Simulation summary

We ran r²SCAN on PdAuZn6 [No. 123] and found that its density of states at the Fermi level is 0.22 per eV per atom.

We ran r2SCAN+rVV10 on Ca6PtTe2 [No. 189] and found that its density of states at the Fermi level is 0.41 per eV per atom.